According to DD-PBE0 on HSE06 geometries, In replacing Ga next to Mn replacing Ga in wurtzite GaN (charge 0, spin 2, about Cs symmetry, nucleus: Ga with 4 N at 1.94 Å, 3.26 Å from the atom with the most spin, mean of 2 alike) (remark: the isotropic part lacks core polarization) has a gallium-69 contact hyperfine constant of 11.1 MHz and a ⁶⁹Ga anisotropic hyperfine parameter b (A∥ = a + 2b) of 0.74 MHz.